{"formula": "Ca1 Cd1 O2", "sg": "P4/mmm, tetragonal", "xc": "DFT-LDA", "remark": "doubtful: it includes the strain energy of another functional's geometry", "energy of mixing from CaO and CdO in the Fm-3m structure [meV/atom]": -18.67}